1. tetragonal YPS (P4/nmm, #129): r2SCAN cell volume per atom 19.4 Å³/atom